Computed values

Formula, Case, Method, Remark, C_Q(⁶⁷Zn) [MHz]
am-InGaZnO4, "Zn atom (bonded to 4 O; to 5 O without the defect; 3.74 Å from the defect) at an O vacancy holding one H (charge -1; as H on metal; the missing O was bonded to 2 In, 1 Ga and 1 Zn; nearest metals In at 1.6 Å, In at 2.0 Å, Zn at 2.2 Å, Ga at 3.3 Å and Ga at 3.4 Å)", LAK on r²SCAN geometries, "such values missed their lab check; a learned potential made the glass; metals trap two of the electrons, and in HSE06 such forms are almost never as stable as charge +1; the sign means little, as η is near 1", 18.4